DFT results

formula & space group & system & method & remark & result \\
\hline
Ba2ZnCd & P4/mmm & - & PET-OMat-S (machine-learned potential) & - & shear modulus (Hill average) 14.21 GPa; Young's modulus (Hill average) 34.77 GPa; elastic constant C11 40.75 GPa; elastic constant C12 8.87 GPa; elastic constant C13 13.02 GPa; elastic constant C33 37.31 GPa \\
Nd3InN & Pm-3m & - & MACE-MPA-0 (machine-learned potential) & - & energy of formation -0.89 eV/atom \\
Sr2Ni2Ru2Si3Ge & C2 & biaxial ε∥ = +1.5%, (001) plane & r²SCAN-L & - & volume 18.2 Å³/atom \\
SnGe4C & I-4m2 & biaxial ε∥ = +1.5%, (001) plane & HSE06 & - & calculated band gap 0.00 eV \\
LuNiAs & P63/mmc & - & r2SCAN & - & calculated band gap 0.00 eV \\
Ca4P2IBr & P2/m & - & PBEsol+SOC & doubtful & mean electron mass 0.43 m_e \\
Sn2Ge4SiC & Fmm2 & +2.4% strain applied along the [001] axis & GFN1-xTB (tight binding) & - & lowest optical phonon at the zone centre (negative if imaginary) 42.62 cm⁻¹ \\
MgHg4STe4 & I-4m2 & biaxial ε∥ = -0.75%, (001) plane & r2SCAN & - & volume 33.0 Å³/atom \\